Computed values

clean (110) surface of tungsten, SiH3(NSi2H6) adsorbed on a full inhibitor layer of (dimethylamino)trimethylsilane (bound by SiMe3(NMe2) → SiC5H14N* + ½ H2; 2.0 per nm²), less one molecule per cell,, 1.48 nm² of surface per supercell / r²SCAN+rVV10 (remark: not checked against measurements) / adsorption energy for molecular (undissociated) adsorption, negative if favourable: -6.86 eV
pristine TiN(100), bis(ethylcyclopentadienyl)ruthenium adsorbed on a full inhibitor layer of 1-hexyne (bound by BuCCH → C6H9* + ½ H2; 5.6 per nm²), 1.78 nm² of surface per supercell / optB88-vdW//r²SCAN+rVV10 (remark: not checked against measurements) / adsorption energy for molecular (undissociated) adsorption, negative if favourable: -0.72 eV
methylated a-SiO2 (SiOCH model) with 2.8 Si-CH3 and 1.4 OH per nm², tricarbonyl(2,3-dimethylbutadiene)ruthenium adsorbed on a full inhibitor layer of (dimethylamino)trimethylsilane (bound by SiMe3(NMe2) + H* → SiC3H9* + C2H7N; 0.7 per nm²), 1.45 nm² of surface per supercell / HSE06-D3(BJ)//r²SCAN+rVV10 (remark: not checked against measurements; one patch of a glass that a learned potential made; the slab may have a lower form) / adsorption energy for molecular (undissociated) adsorption, negative if favourable: -0.65 eV
a-Al2O3 with a surface OH coverage of 7.2 per nm², HfCl4 adsorbed on a full inhibitor layer of bis(dimethylamino)dimethylsilane (bound by SiMe2(NMe2)2 + H* → SiC4H12N* + C2H7N; 1.8 per nm²), 1.11 nm² of surface per supercell / rev-vdW-DF2//r²SCAN+rVV10 (remark: not checked against measurements; includes a rearrangement of the surface; one patch of a glass that a learned potential made; the slab has a lower form) / adsorption energy for molecular (undissociated) adsorption, negative if favourable: -1.00 eV
β-Si3N4(0001) surface terminated with 6.0 OH nm⁻² and 6.0 NH nm⁻², tetraisopropoxohafnium adsorbed, 1.50 nm² of surface per supercell / optB88-vdW//r²SCAN+rVV10 (remark: not checked against measurements; the slab has a lower form) / adsorption energy for molecular (undissociated) adsorption, negative if favourable: -1.86 eV
clean (111) surface of copper, RuO4 adsorbed on a full inhibitor layer of pivalic acid (bound by tBuCOOH → C5H9O2* + ½ H2; 3.4 per nm²), less one molecule per cell,, 1.48 nm² of surface per supercell / rev-vdW-DF2//r²SCAN+rVV10 (remark: not checked against measurements; the inhibitors move aside, over an unknown barrier) / adsorption energy for molecular (undissociated) adsorption, negative if favourable: -3.04 eV
wurtzite CoO(0001) with 5.7 bridging OH per nm² (a model of cobalt's native oxide), tetrakis(dimethylamido)hafnium adsorbed on a full inhibitor layer of aniline (bound by aniline + OH* → C6H6N* + H2O; 3.6 per nm²), less one molecule per cell,, 1.40 nm² cell / rev-vdW-DF2//r²SCAN+rVV10 (remark: not checked against measurements; includes a rearrangement of the surface; this method nearly closes the oxide's gap) / adsorption energy for molecular (undissociated) adsorption, negative if favourable: -0.88 eV
clean (0001) surface of ruthenium, bis(ethylcyclopentadienyl)ruthenium adsorbed on a full inhibitor layer of ethanol (bound by EtOH → C2H5O* + ½ H2; 5.7 per nm²), less one molecule per cell,, 1.57 nm² of surface per supercell / r²SCAN+rVV10 (remark: not checked against measurements) / adsorption energy for molecular (undissociated) adsorption, negative if favourable: -0.71 eV
pristine TiC(100), MoCl5 adsorbed, 1.21 nm² of surface per supercell / r²SCAN+rVV10 (remark: not checked against measurements) / adsorption energy for molecular (undissociated) adsorption, negative if favourable: -4.36 eV
amorphous Ta2O5 with 4.7 OH per nm², H2 adsorbed on a full inhibitor layer of butanethiol (bound by BuSH + OH* → C4H9S* + H2O; 3.1 per nm²), 1.27 nm² cell / r²SCAN+rVV10 (remark: this method missed its lab check on layers' densities and losses; one patch of a glass that a learned potential made; the slab has a lower form) / adsorption energy for molecular (undissociated) adsorption, negative if favourable: -0.06 eV
bare Mo(110), butyl(dimethylamino)dimethylsilane adsorbed, 1.12 nm² cell / RPBE//r²SCAN+rVV10 (remark: not checked against measurements; crowded by its periodic images) / adsorption energy for molecular (undissociated) adsorption, negative if favourable: 0.73 eV
(110)-oriented silicon terminated with one hydrogen per topmost surface atom, BCl3 adsorbed, 1.25 nm² of surface per supercell / ωB97M-V//r²SCAN+rVV10 (remark: not checked against measurements) / adsorption energy for molecular (undissociated) adsorption, negative if favourable: -0.34 eV